Simulation summary

## reaction MoCp(CO)* → Mo(CO)* + (Cp)* on Mo(321)
harmonic transition-state theory on rev-vdW-DF2 results
remark: this method missed its lab check on barriers; the barrier may be far too high, as the path may not begin at the reactant's lowest pose; DFT didn't follow the whole path
log10(kf/s⁻¹) at 200 °C: 5.0
log10(kf/s⁻¹) at 300 °C: 6.4
log10(kf/s⁻¹) at 400 °C: 7.4
common logarithm of the rate constant of the back reaction in s⁻¹ per site, at 300 °C and unit coverages: 6.9

## reaction Ru(CH2CHCH2)(cod)* → Ru(cod)* + CH2CHCH2* on Ru(0001), cod: 1,5-cyclooctadiene
harmonic transition-state theory on RPBE//rev-vdW-DF2 results
remark: the saddle has no imaginary mode on a rigid slab
log10(kf/s⁻¹) at 200 °C: 12.8
log10(kf/s⁻¹) at 300 °C: 13.0
log10(kf/s⁻¹) at 400 °C: 13.1
common logarithm of the rate constant of the back reaction in s⁻¹ per site, at 300 °C and unit coverages: 8.6

## reaction Rh(acac)(cod)* → Rh(acac)* + cod* on Rh(111) precovered with 3.8 NH per nm², 1.57 nm² cell, acac: acetylacetonate, cod: 1,5-cyclooctadiene
harmonic transition-state theory on rev-vdW-DF2 results
remark: this method missed its lab check on clean surfaces' barriers; DFT didn't follow the whole path; may be too fast, as any rise to the separated fragments isn't counted
log10(kf/s⁻¹) at 200 °C: -8.0
log10(kf/s⁻¹) at 300 °C: -4.0
log10(kf/s⁻¹) at 400 °C: -1.3
log10(sr) at 300 °C, with sr the reactive sticking coefficient without blocking by the layer: -7.5